Calculated properties

We ran hybrid DFT (HSE06) on a defect pair of hydrogen in an interstitial position and an yttrium-site vacancy (H_{i}–V_{Y}) in cubic yttrium oxide (charge -1, spin 1/2, on the Y site with 6 O at a mean 2.28 Å, about C1 symmetry, nucleus: Y with 6 O at 2.19 to 2.31 Å, 2.29 Å from the atom with the most spin) (remark: this charge is never the stable one; the isotropic part lacks core polarization) and found that its ⁸⁹Y isotropic hyperfine coupling constant is 7.62 MHz and its ⁸⁹Y dipolar hyperfine coupling constant T (A∥ = A_iso + 2T) is 0.18 MHz.